Calculated properties

[DFT (PBE)] ReSTe (space group R3m), sheet, 2 layers (remark: doubtful): E_vac − EF = 4.61 eV
[HSE06 hybrid DFT] Bi2S3, P substituting for S (3-fold site) in a sheet, 8.33% P (remark: doubtful): electron affinity (EA) = 6.31 eV
[PET-OMat-S (machine-learned potential)] hexagonal cadmium telluride: enthalpy of formation = -0.46 eV atom⁻¹; vs measured: CdTe (ZnS type, F-43m): formation enthalpy = -24.33 kcal/mol (298 K)
[DFT (PBE)] orthorhombic PtNiGeSi (space group Pmn2_1, orthorhombic), (100) surface, 3.6 Å thick film: N(EF) = 0.692 states/eV per atom
[DFT (PBEsol)] rock-salt RbCl (space group Fm-3m), neutral Cl vacancy, 32-atom cell: largest on-site spin moment = 0.011 μ_B
[TPSS] trigonal TaWS2Se2 (space group P3m1, trigonal), neutral Ta vacancy defect (Vac_Ta), 24-atom host supercell, chemical potentials taken from the elemental phases (remark: doubtful: it includes the strain energy of another functional's geometry): formation energy E_f = 4.28 eV
[HSE06 hybrid DFT] ordered AlTe0.5Se0.5, two-dimensional crystal: computed largest Eg near the Fermi energy = 2.380 eV, computed HOMO-LUMO gap = 2.380 eV
[DFT (PBEsol)] VNbS4 (space group Cmmm), (100) surface, 8.2 Å film: specific surface energy = 0.45 J m⁻²
[DFT (PBE)] trigonal ScInAlN3 (space group P3m1, trigonal), neutral N self-interstitial (N_i), supercell of 24 atoms: maximum displacement of a host atom from its unrelaxed position = 0.568 Å
[GLLB-SC] orthorhombic SnSi2Ge3 (space group Imm2, orthorhombic), (010) surface, H-passivated thin film, t = 12.1 Å: computed lowest direct band-gap energy E_dir = 1.042 eV
[DFT (PBE)] BiVN2F2 (space group Cmmm), (010) surface, 11.3 Å film: computed E_gap = 0.00 eV
[PET-OMAD-S (machine-learned potential)] Al2InGaO6 (space group P-3m1): cell volume per atom = 10.3 Å3/atom